Simulation summary

Formula, Symmetry, System, Method, Remark, Result
SrCuW2O8, P-1, "La substituting for Sr, 1 in 4", r²SCAN+rVV10, -, cell spin magnetic moment 3 Bohr magnetons; largest single-site spin moment (m_max) 0.604 Bohr magnetons
Ba2LaRuO6, R-3, "Nb substituting for Ba, 1 in 8", PBEsol+U, not the ground state, cell spin magnetic moment 9.001 Bohr magnetons; largest single-site spin moment (m_max) 1.600 Bohr magnetons
AlICl6, #4, "Te_Cl (site 6 of 6), 1-in-24 replacement", rVV10, -, cell spin magnetic moment 1 Bohr magnetons; largest single-site spin moment (m_max) 0.447 Bohr magnetons
Cs2SrCdCl6, #225, "v_Sr[0], 40 atoms per supercell", r²SCAN, -, cell spin magnetic moment 2 Bohr magnetons; largest single-site spin moment (m_max) 0.188 Bohr magnetons
InGa7Te3Se5, #156, "P_Se (site 3 of 5), 1-in-15 replacement", rVV10, doubtful, cell spin magnetic moment 0.124 Bohr magnetons; largest single-site spin moment (m_max) 0.029 Bohr magnetons
InSb, #156, "Te_In, 1-in-18 replacement", TM, "doubtful: the moment doesn't fit the electron count, so bands are partly filled on this k-mesh", cell spin magnetic moment 0.750 Bohr magnetons; largest single-site spin moment (m_max) 0.139 Bohr magnetons
Cs2K2HgSb2, #166, "Ag_Hg, 1-in-4 replacement", AM05, -, cell spin magnetic moment 1 Bohr magnetons; largest single-site spin moment (m_max) 0.291 Bohr magnetons
WMo3S6Te2, #6, "Fe_Mo (site 1 of 3), 1-in-6 replacement", LDA, -, cell spin magnetic moment 2 Bohr magnetons; largest single-site spin moment (m_max) 1.864 Bohr magnetons
Nb2Sb12Te21, P1, close pair, rVV10, -, cell spin magnetic moment 2 Bohr magnetons; largest single-site spin moment (m_max) 0.679 Bohr magnetons; pair interaction energy E_int (negative values indicate attraction) -0.228 eV
MgH2OCl2, #62, "Se_Cl (4-fold site), 12.5% Se substitution", LDA+SOC, "doubtful: the moment doesn't fit the electron count, so bands are partly filled on this k-mesh", cell spin magnetic moment 0.663 Bohr magnetons; largest single-site spin moment (m_max) 0.345 Bohr magnetons; largest absolute orbital contribution to an atom's magnetic moment 0.058 Bohr magnetons
Ba3SiO5, #140, "Pt_Si, 1-in-4 replacement", r²SCAN, -, cell spin magnetic moment 2 Bohr magnetons; largest single-site spin moment (m_max) 0.668 Bohr magnetons
fergusonite-type YVO4, -, "Na_Y, 1-in-4 replacement", GAM, doubtful, cell spin magnetic moment 0.421 Bohr magnetons; largest single-site spin moment (m_max) 0.109 Bohr magnetons